Simulation summary

formula & symmetry & method & first moment of the normalized magnesium partial phonon density of states [cm⁻¹] & first moment of the normalized palladium partial phonon density of states [cm⁻¹] & first moment of the normalized oxygen partial phonon density of states [cm⁻¹] \\
\hline
orthorhombic Mg$_{2}$PdO$_{4}$ & Imma, orthorhombic & r2SCAN & 345 & 269 & 475 \\